Calculated properties

When In0.5Al0.5N (alloy, wurtzite, P63mc) is measured, the optical gap is 2.56 eV (film, sputtered on sapphire, degenerate n-type 10^20-10^21 cm-3, Burstein-Moss shifted). We ran evGW0@r2SCAN on ordered In<sub>0.5</sub>Al<sub>0.5</sub>N in Pmm2 and found that its calculated widest gap near the Fermi level is 1.361 eV and its calculated gap between filled and empty levels is 1.361 eV.

When Br substituting for O (next to 2 Al and 1 V) in AlVO4 in Pnc2 (1 in 16) is calculated with r²SCAN, the substitution energy is 4.5 eV.

We ran r2SCAN+SOC on a (100)-oriented SrCu<sub>2</sub>AsSb surface in P4/nmm (8.8 Å thick film) (remark: doubtful: it includes the strain energy of another functional's geometry) and found that its surface energy is 0.7 J/m².

We ran r2SCAN+D3(BJ) on famatinite Cu3SbS4 in I-42m and found that its density of states within about 0.4 eV of the Fermi level is 0.218 states/eV per atom.

When Ti<sub>i</sub><sup>0</sup> in Ti<sub>3</sub>N in P6<sub>3</sub>22 (24-atom simulation cell) is calculated with PBEsol, the density of states within about 0.4 eV of the Fermi level is 0.805 states/eV per atom.

When Cu<sub>S</sub><sup>0</sup> in KCuS in P6<sub>3</sub>/mmc (24-atom simulation cell) is calculated with r²SCAN (remark: doubtful), the net spin moment of the cell is 0.125 μB and the largest spin moment on one atom is 0.015 μB.

We ran HSE06 on a (100)-oriented orthorhombic LuFeO<sub>3</sub> surface in Pnma (11.0 Å thick film) and found that its surface energy is 1.2 J/m².

When the (010) surface of HgZnS2 in Pna21 (15.9 Å film) is calculated with PBEsol, the ionization potential is 5.8 eV.